Simulation summary

[LAK on r2SCAN geometries] a-In–Ga–Zn–O with cation ratio In:Ga:Zn = 1:3:2, Ga atom (bonded to 4 O; 3.47 Å from the defect) at interstitial H (charge +1; as a hydroxyl; nearest metals Ga at 2.5 Å, Ga at 2.5 Å, Ga at 3.3 Å, Zn at 3.4 Å and Ga at 3.5 Å) (remark: such values missed their lab check; a learned potential made the glass): ⁷¹Ga quadrupolar coupling constant C_Q = 23.2 MHz
[HSE06] alpha-GaN, Liᵢ-Cd_Ga pair, charge +1, spin 1/2, about Cs symmetry, nucleus: Cd with 4 N at 2.10 to 2.21 Å and 1 Li at 2.40 Å, part of the defect, 2.19 Å from the atom with the most spin (remark: the isotropic part lacks core polarization): isotropic hyperfine parameter a(¹¹¹Cd) = 413 MHz, ¹¹¹Cd dipolar hyperfine constant A_dip (A∥ = A_iso + 2A_dip) = -48.7 MHz
[r2SCAN+rVV10] Si(100)-(2×1):H with one H bonded to each Si of every dimer, band of the skeletal bend at Mo bonded to three N and Si (mixed with the skeletal bend at C bonded to three C and N; the higher in wavenumber of 2 such; 2 modes per cell) at the reacting site after the step Si-H* + Mo(NtBu)2(NMe2)2 → Si-Mo(NtBu)2(NMe2)* + HNMe2, 1.2 nm² cell (remark: the product may have lower forms): contribution of the assigned motion to the band = 36 %
[r²SCAN] Cd-substituted ZnO in the layered hexagonal phase, kept flat, with Cd at 25% cation-site occupancy, clamped to the wurtzite phase's (0001) plane at -3% biaxial strain, one quasi-random Zn36Cd12O48 cell (remark: the same calculation in HSE06 missed its lab check): computed VBM–CBM gap (counting any defect levels) = 0.8 eV
[r²SCAN] regular Si-Si bond with added 2 H near the interface of SiO2 on relaxed Si0.25Ge0.75(001), 0.7 Å into the Si0.25Ge0.75 from interface 2 (remark: one site in one model; this method missed its lab check): d(Si-H), q = 0 = 1.493 Å, ωe of the Si-H stretch, charge state 0 = 2135 cm-1, Si-H stretching-mode wavenumber including anharmonicity, charge state 0 = 2053 cm-1, harmonic vibrational frequency of the Si-D stretch, charge 0 = 1536 cm-1, anharmonic Si-D stretch wavenumber at charge state 0 = 1493 cm-1
[PBEsol] wurtzite Zn0.67Mg0.33O with Se on 4.17% of the anion sites, stress-free, one quasi-random Zn32Mg16O46Se2 cell, single domain (remark: the same calculation in r2SCAN+rVV10 missed its lab check): 33 component of the piezoelectric strain tensor d = 15.7 pm/V, 31 component of the piezoelectric strain tensor d = -7.2 pm/V, 15 component of the piezoelectric strain tensor d = -11.3 pm/V, piezoelectric strain coefficient d33,f of a laterally clamped film, along c = 7.96 pm/V
[r2SCAN on r2SCAN+rVV10 geometries] bare Al(111) surface, Ta atom (bonded to 5 Cl, and to 4 Al of the surface) of intact adsorbed TaCl5, coverage 0.91 per nm²: net Bader charge of the tantalum atom in the ground state = 1.50 e, Bader charge of Ta with the core hole (hole charge included) = 0.81 e, Bader electron gain ΔN of the adsorbate in response to core ionization (overestimates the transferred charge) = 1.48
[r²SCAN] a-In–Ga–Zn–O with cation ratio In:Ga:Zn = 10:1:1, O atom (bonded to 4 In at 2.07 to 2.30 Å), defect-free, quenched sample 5 (remark: such values missed their lab check; a learned potential made the glass): ¹⁷O quadrupolar coupling constant C_Q = -2.66 MHz, quadrupolar asymmetry parameter ηQ = 0.78
[r2SCAN+rVV10] Ge4SeS3 [P-1], P on S's site, an ordered alloy, on the 2i site with 3 Ge neighbours at a mean 2.44 Å: Bader charge on P for defect charge state q = 0 = -0.74 e, Bader charge on P for defect charge state q = -1 = -0.81 e
[RPBE//rev-vdW-DF2] CF3C(O)O adsorbed on Ir(111) precovered with 7.8 F per nm², 1.03 nm² cell (remark: the same calculation in rev-vdW-DF2 missed its lab check on clean surfaces): formation energy relative to H₂O(g), CH₄(g), HF(g) and H₂(g) = 5.29 eV, ΔΔE_ads vs. clean surface (positive = weaker binding) = 0.04 eV
[r2SCAN-D4//ωB97X-D3(BJ)] product complex of the gas-phase reaction MoH2Cp2 + Si(NH2)4 → MoH2(NH2)Cp + Si(NH2)3(cyclo[CHCHCHCHCH]), singlet; second reactant: a molecular model of an amino group; surface modeled: silicon nitride (remark: not checked against measurements): enthalpy change from the free reactants at 298 K = 165.0 kJ/mol
[ωB97X-D3(BJ)] the gas-phase protolysis Ta(CH3O)2I3 + CH3OH → Ta(CH3O)3I2 + HI: change in entropy from reactants to products at 298 K and 1 bar = -10.2 J/(mol K), zero-point energy correction to the reaction enthalpy = -11.7 kJ/mol
[harmonic transition-state theory on r2SCAN+rVV10//rev-vdW-DF2] dissociation of Si(CH₃)₃(OC(CH₃)(CHC(CH₃)(O)))* into acac* and Si(CH₃)₃* on the Ni(111) surface, acac: acetylacetonate (remark: the same calculation in rev-vdW-DF2 missed its lab check on barriers): log10 of the forward rate coefficient in s⁻¹ at 200 °C = 0.1, log10 of the forward rate coefficient in s⁻¹ at 300 °C = 2.2, log10 of the forward rate coefficient in s⁻¹ at 400 °C = 3.7, log10 of the site-normalized backward rate constant in s⁻¹ at unit coverages, 300 °C = 2.7, log₁₀ of the surface reaction probability per collision from the gas phase at 300 °C = 0.0
[rev-vdW-DF2] the reaction Ru(acac)2(CO)2* → Ru(acac)2(CO)* + CO* on Ru(10-15), acac: acetylacetonate (remark: this method puts whole depositions too far uphill): energy of reaction with all species adsorbed separately = -2.26 eV
[harmonic transition-state theory on RPBE//rev-vdW-DF2] reaction Co(tmeda)Cl2* → Co(CH3N(CH2)CH2CH2N(CH3)CH3)Cl2* + H* on Co/Si-terminated CoSi(100) precovered with 6.4 Cl per nm², 1.56 nm² cell, tmeda: tetramethylethylenediamine (remark: the barrier may be too low, as DFT didn't follow the whole path; may be too fast, as any rise to the separated fragments isn't counted; the reactant is unbound in this method, so this means little): log10 of the forward rate coefficient in s⁻¹ at 200 °C = -0.7, log10 of the forward rate coefficient in s⁻¹ at 300 °C = 1.8, log10 of the forward rate coefficient in s⁻¹ at 400 °C = 3.6
[harmonic transition-state theory on rev-vdW-DF2] Al(C₂H₅)₂* + NiCl₂* → Al(C₂H₅)₂Cl* + NiCl* on Ni₂Al₃(101̄1) (Al termination) (remark: this method missed its lab check on barriers; the saddle is only one stage's, and another may be higher; DFT didn't follow the whole path): 200 °C forward rate constant per site at unit coverages, log10(k/s⁻¹) = 7.2, 300 °C forward rate constant per site at unit coverages, log10(k/s⁻¹) = 8.2, 400 °C forward rate constant per site at unit coverages, log10(k/s⁻¹) = 9.0, log10 of the site-normalized backward rate constant in s⁻¹ at unit coverages, 300 °C = 7.2